We ran DFT-HSE06 on Cr on Al's site in alpha-Al2O3 (R-3c) (charge 0, spin 3/2, about C3 symmetry, nucleus: Al with 6 O at 1.85 to 1.98 Å, 3.53 Å from the atom with the most spin, mean of 3 alike) and found that its quadrupole coupling eQVzz/h of ²⁷Al is 2.24 MHz, its field-gradient asymmetry η is 0.82, its net spin on the atom (in its Voronoi cell) is 0.002 electrons, its net s spin on the atom (in its PAW sphere) is 0.001 electrons and its net p spin on the atom (in its PAW sphere) is 0.001 electrons.

When a Si atom (bonded to 1 H at 1.50 Å, 2 O at 1.64 Å and 1 Si at 2.28 Å; bonded to the added H; 0.4 Å into the amorphous SiO2 from the interface) at interstitial H (charge 0; spin moment 1 μB; 0.1 Å into the Si from the interface) in a stack of (001)Si/SiO2 structure (model no. 2) is calculated with r²SCAN ΔSCF on HSE06 geometries (remark: atoms' shifts narrowly missed their lab check; one small model of the interface; the mean of any spin-split line; the frozen core made Si's shifts 12% too large in test molecules; includes this model's interface dipole), the core-level Si 2p binding-energy shift (relative to the mean line inside the Si without the defect) is 1.92 eV.

When H2O adsorbed on a full inhibitor layer of benzenethiol (bound by PhSH + OH* → C6H5S* + H2O; 4.2 per nm²) on a-HfO2 slab with 6.7 surface OH per nm² (slab cell with a surface area of 1.19 nm²) is calculated with HSE06-D3(BJ)//r²SCAN+rVV10 (remark: r2SCAN+rVV10 missed its lab check on layers' densities and losses; one patch of a glass that a learned potential made), the molecular adsorption energy (negative if bound) is -0.99 eV.

We ran ωB97M-V//ωB97X-D3(BJ) on gaseous GaMe2(NiPr2) (name: (diisopropylamido)dimethylgallium) (remark: not checked against measurements; the ion is at best metastable) and found that its adiabatic electron affinity is -0.24 eV and its anion vertical detachment energy is 0.59 eV.

When MoO2Cl2 adsorbed on Si0.5Ge0.5(100)-(2×1), with one H on each dimer atom (coverage 0.82 per nm², reacted: split into MoOHCl2 (with H from the surface, on Ge) and O (on Si), 1 Mo-O bond opened) is calculated with r²SCAN+rVV10 (remark: not checked against measurements; one random arrangement of the alloy; other products may be lower), the reactive adsorption energy from the gas (negative if exothermic) is -1.14 eV.

We ran dielectric-dependent range-separated hybrid r²SCAN on substitutional defect Bi_Se in an unsupported 2H-MoSe2 sheet one monolayer thick (remark: such values missed their lab check) and found that its transition level above valence band (+1/0) is 0.31 eV, its transition level below conduction band (+1/0) is 2.12 eV, its transition level relative to the vacuum level (+1/0) is -5.67 eV, its transition level above valence band (0/-1) is 1.12 eV, its transition level below conduction band (0/-1) is 1.31 eV and its transition level relative to the vacuum level (0/-1) is -4.86 eV.

We ran optB88-vdW//rev-vdW-DF2 on Si(CH3)(OCH(CH2N(CH3)2)(CH3)) adsorbed on Ni(111) (remark: the same calculation in rev-vdW-DF2 missed its lab check) and found that its formation energy (against CH4(g), SiH4(g), H2O(g), NH3(g) and H2(g)) is 1.65 eV.

We ran DD-PBE0 on F at an interstitial site in amorphous In-Ga oxide (In:Ga = 3:1 at. ratio) (fluoride site in the -1 state, F–cation distances 2.06 Å (Ga) and 2.15 Å (In), E_F at the CB edge, ref. ½F2) (remark: a learned potential made the glass; not checked against measurements; one site in one model) and found that its formation energy (charge -1) is -2.84 eV.

When the reaction Si-OH + HCl → Si-Cl + H2O of one molecule with one Si-OH bond in amorphous SiO2 with one OH group to six Si (modelled as Si36O75H6) (at one 1.62 Å bond picked as typical, with the attacked Si bonded to 4 O, and the leaving O to 1 H and 1 Si at an angle of 115° to the bond) is calculated with PBE0-D3(BJ) on r²SCAN+rVV10 geometries (remark: the glass is a bond-switching model), the theoretical gap of the cell at Γ (before the molecule comes) is 8.32 eV, the theoretical gap of the cell at Γ (with the molecule beside it, before it reacts) is 7.23 eV and the theoretical gap of the cell at Γ (in the product) is 8.17 eV.

We ran DFT-r2SCAN on an O atom (neighbours Zn at 1.90 Å (which has 4 O), Zn at 1.94 Å (4 O), Zn at 2.06 Å (4 O), In at 2.28 Å (4 O); 3.19 Å from the defect) at an O vacancy holding one H (charge 0; as H on metal; the missing O was bonded to 1 In and 2 Zn; nearest metals In at 1.6 Å, Zn at 2.2 Å, Zn at 2.4 Å, Zn at 3.1 Å and Ga at 3.4 Å) in amorphous In-Ga-Zn oxide (In:Ga:Zn = 1:1:2) (remark: a learned potential made the glass; it may ionize in a larger cell; this form is never the stable one in HSE06) and found that its net s spin on the atom (in its PAW sphere) is 0.007 electrons and its net p spin on the atom (in its PAW sphere) is 0.078 electrons.

When rocksalt-structured AlN with substitutional Ga at a cation fraction of 50% (fully relaxed, single Al24Ga24N48 SQS) is calculated with r²SCAN+rVV10, the volume per cation site is 17.57 Å³.

We ran transition-state theory on ωB97M-V//r²SCAN+rVV10 on the reaction O-H* + Ru(dmpd)2 → O-Ru(dmpd)* + Hdmpd (Ru(dmpd)2 = bis(2,4-dimethylpentadienyl)ruthenium) on SiOCH model surface of methylated a-SiO2 (2.8 Si-CH3/nm², 1.4 OH/nm²) (surface cell area 1.45 nm², p = 10 Pa) (remark: r2SCAN+rVV10 missed its lab check on sticking probabilities; one patch of a glass that a learned potential made; the saddle may be that of another motion; the slab may have a lower form) and found that its Arrhenius activation energy of the reaction from the adsorbed state (250 °C) is 1.45 eV, its log10 of the rate constant of the reaction from the adsorbed state in s⁻¹ (250 °C) is -0.4, its log10 of the reverse rate constant in s⁻¹ (250 °C) is 4.5 and its log10 of the reaction probability per collision (250 °C) is -9.4.

We ran optB88-vdW//r²SCAN+rVV10 on the reaction [C4H9O3P]H* + HfCl4 → [C4H9O3P]HfCl3* + HCl at a full inhibitor layer of butylphosphonic acid (bound by BuPO3H2 → PC4H10O3* + ½ H2; 5.6 per nm²) on pristine TiN(100) (slab cell with a surface area of 1.78 nm²) (remark: not checked against measurements; from a constrained structure, not a true saddle; its electronic state is in doubt) and found that its activation barrier (from the adsorbed state) is 5.12 eV.

When gaseous CaI (name: calcium monoiodide) is calculated with ωB97X-D3(BJ), the zero-point energy is 0.017 eV and the harmonic wavenumber is 280 cm-1.

We ran TASK on an O vacancy with 2 La in place of 2 Hf beside it near the interface of amorphous HfO2 on amorphous In2O3 (5.4 Å into the amorphous HfO2 from interface 1) (remark: one site in one model; a metastable level in HSE06; the same calculation in HSE06 missed its lab check) and found that its transition level above valence band of amorphous In2O3 (+2/+1) is 0.81 eV and its transition level above valence band of amorphous In2O3 (+1/0) is 0.15 eV.

When the elementary step AlHF* → AlH* + F* on the Al-terminated (110) surface of γ-TiAl is calculated with RPBE//rev-vdW-DF2 (remark: this method puts whole depositions too far uphill), the reaction energy (each species adsorbed separately) is 0.33 eV.

When an As dopant on an O site in normal spinel MgAl2O4 is calculated with DFT-r2SCAN, the Bader charge of the As atom (defect charge +2) is -0.30 e, the Bader charge of the As atom (defect charge +1) is -0.90 e, the Bader charge of the As atom (defect charge 0) is -1.57 e and the Bader charge of the As atom (defect charge -1) is -2.23 e.

When the gas-phase reaction Cu(allyl)2 → Cu(allyl) + allyl is calculated with CCSD(T)//PBE0-D3(BJ) (remark: not checked against measurements; a large T1 diagnostic; the program warned about an electronic state), the bond dissociation enthalpy at 298 K is 156.3 kJ/mol.

We ran PBEsol ΔSCF on HSE06 geometries on the mean line of the regular Si atoms inside the amorphous SiO2 on the channel's lower face in a stack of HfO2/SiO2 bilayer on (001)-oriented Si0.5Ge0.5 epitaxially strained to the Si lattice (remark: one small model of the interface; the alloy is an ordered stand-in; the frozen core made Si's shifts 12% too large in test molecules; includes this model's interface dipole) and found that its core-level Si 2p binding-energy shift (relative to the mean line inside the Si0.5Ge0.5) is 3.54 eV.

We ran optB88-vdW//rev-vdW-DF2 on an adlayer of NH on W(110) (1.14 nm² cell) and found that its mean formation energy per adsorbate (0.9 per nm², against NH3(g) and H2(g)) is -1.60 eV, its mean formation energy per adsorbate (3.5 per nm², against NH3(g) and H2(g)) is -1.62 eV, its mean formation energy per adsorbate (5.3 per nm², against NH3(g) and H2(g)) is -1.61 eV, its mean formation energy per adsorbate (7.0 per nm², against NH3(g) and H2(g)) is -1.54 eV, its mean formation energy per adsorbate (8.8 per nm², against NH3(g) and H2(g)) is -1.50 eV and its mean formation energy per adsorbate (10.5 per nm², against NH3(g) and H2(g)) is -1.44 eV.

When wurtzite-type AlN with magnesium substituted on 12.5% and hafnium on 12.5% of the cation sites (fully relaxed, single Al36Mg6Hf6N48 SQS) is calculated with DFT (LDA) (remark: the same calculation in r2SCAN+rVV10 missed its lab check), the optical permittivity perpendicular to c is 4.97 and the optical permittivity along c is 5.30.

When the reaction Ge-H* + PCl3 → Ge-Cl* + PHCl2 on Ge(100)-(2×1), with one H on each dimer atom (1.28 nm² cell) is calculated with r²SCAN+rVV10 (remark: this method missed its lab check on barriers), the activation barrier (from the adsorbed state) is 1.14 eV and the transition-state energy (relative to the separated reactants) is 0.81 eV.

We ran DFT-r2SCAN on a near-interface Si dangling bond backed by three Si, Al2O3 on Si(001) (0.9 Å into the Si from interface 1, the upper (001) face of Si against Al2O3, total charge 0, reaction: Si• + H2 → Si-H + H) (remark: one path at one site in one model; the bonds that change differ from those named; the released atom ends up bonded, not free; only H's modes are counted; the same calculation in HSE06 missed its lab check) and found that its zero-point correction to the forward barrier (with hydrogen) is -0.112 eV, its zero-point correction to the forward barrier (with deuterium) is -0.079 eV, its zero-point correction to the reverse barrier (with hydrogen) is -0.162 eV, its zero-point correction to the reverse barrier (with deuterium) is -0.114 eV, its zero-point correction to the reaction energy (with hydrogen) is 0.050 eV and its zero-point correction to the reaction energy (with deuterium) is 0.035 eV.

When Ba-substituted m-phase HfO2 (P21/c) with a Ba cation fraction of 3.12% and a compensating O-vacancy fraction of 1.56% (-2% biaxial strain relative to the polar phase's (001) plane, lowest-energy orientation for this phase, one Hf31BaO63 SQS cell) is calculated with DFT-PBEsol (remark: not checked against measurements), the shortest edge of the pseudocubic cell is 4.920 Å, the middle edge of the pseudocubic cell is 5.144 Å and the longest edge of the pseudocubic cell is 5.353 Å.